Simulation summary

Q: What does r2SCAN+rVV10 give for Ge2SeS in Pm?
A: The formation energy is -0.2 eV per atom.

Q: What does r2SCAN give for trigonal Ba2SnO3 in P-3?
A: The formation energy is -2.4 eV per atom.

Task: estimate the r2SCAN result for orthorhombic ScFeGe in Pnnm.
Answer: formation energy -0.5 eV per atom

Task: estimate the r2SCAN result for cubic Sr3ThFe4Sn12 in Pm-3n.
Answer: formation energy -0.2 eV per atom